First-principles data

CpH adsorbed on Ir(111), with a quarter layer of O in fcc hollows (2×2), not dissociated, surface concentration 0.98E14 cm-2
functional: rev-vdW-DF2
remark: a bond of the surface opens
d_min(C_ads-Ir_surf): 2.14 Å